First-principles data

Within SevenNet-l3i5 (machine-learned potential), tetragonal Hf₈Ti₄Os₃Ru [No. 139] (remark: doubtful: the cell and its end members may not have kept one structure) is found to have a ΔE_mix vs. P4/mmm Hf₂TiRu and P4/mmm Hf₂TiOs of -0.581 meV/atom.
Within DFT (PBEsol), vanadium incorporated on the Zr sublattice in rhombohedral SrLa₂ZrO₆ [No. 146] (1 of 4 replaced) is found to have a total spin magnetic moment of the cell of 1 Bohr magnetons and a largest atomic spin magnetic moment of 0.771 Bohr magnetons.
Within MS-B86bl, Sn substituting for Ga in YPd5Ga [P4/mmm] (1 in 4) is found to have a near-Fermi-level density of states (DOS, window half-width ≈ 0.4 eV) of 0.426 states/eV per atom.
The (010) surface plane of orthorhombic germanium disulphide [No. 43] (thickness t = 20.7 Å) was studied in r2SCAN meta-GGA, where its E_vac − E_CBM equals 4.49 eV.
Within N12, monoclinic Au₂AsPO₈ [No. 5] (remark: doubtful: it relaxed to a cell whose proportions differ from the given one's by over 8%) is found to have an electron band mass of 4.24 m₀.
Within r2SCAN meta-GGA, Mo substituting for Al in double perovskite Sr2AlTaO6 [Fm-3m] (1 in 4) is found to have an a-axis length of 7.868 Å, an average distance from the impurity site to the 6 nearest atoms of 2.024 Å and a ΔV/V (per-atom volumes) of 2.858 %.
Bi incorporated on the S sublattice (site 2 of 2) in 4H-zinc monosulfide [No. 186] (1 of 16 replaced) was studied in DFT (PBEsol), where its ΔE_sub equals 3.66 eV.
Within HSE06 hybrid DFT, rhombohedral Au₂SnSb [No. 166] (remark: doubtful: it includes the strain energy of another functional's geometry) is found to have a formation energy from the elements of -0.02 eV per atom.
The (10-10) surface plane of rhombohedral BaCa₆ [No. 148] (thickness t = 14.2 Å) was studied in r2SCAN meta-GGA, where its WF equals 2.70 eV.
Within DFT (PBEsol), monoclinic NiRu₃Co₄Si₃Ge [No. 6] is found to have a computed E_gap of 0.00 eV.
The (110) surface plane of tetragonal TaPtZn₂ [No. 99] (thickness t = 8.0 Å) was studied in r2SCAN meta-GGA, where its WF equals 4.54 eV.
Within DFT (PBEsol), monoclinic ScCoTiSi₂ [No. 12] is found to have a bulk modulus K of 150 GPa.